{"compound": "Sn₃CuAg₂", "space_group": "R3̄c", "method": "DFT (PBEsol)", "bulk modulus [GPa]": 81}
{"compound": "ZnBi2O4", "space_group": "C2/m", "method": "SevenNet-l3i5 (machine-learned potential)", "bulk modulus [GPa]": 48}
{"compound": "CsHSe", "space_group": "P21/m", "method": "MACE-MPA-0 (machine-learned potential)", "bulk modulus [GPa]": 12}
{"compound": "MgHg₂ZnSe₄", "space_group": "I4̄2m", "method": "r2SCAN meta-GGA", "bulk modulus [GPa]": 53}
{"compound": "AgGa₂AsSe₂", "space_group": "F222", "method": "r2SCAN meta-GGA", "bulk modulus [GPa]": 63}
{"compound": "Ru₄RhAl₅", "space_group": "P4/mmm", "method": "PET-OMAD-S (machine-learned potential)", "bulk modulus [GPa]": 201}
{"compound": "LiAg₃ZrSe₄", "space_group": "P4̄3m", "method": "SevenNet-0 (machine-learned potential)", "bulk modulus [GPa]": 31}
{"compound": "Sc₆GeTe₅", "space_group": "C2/m", "method": "DFT (PBEsol)", "bulk modulus [GPa]": 69}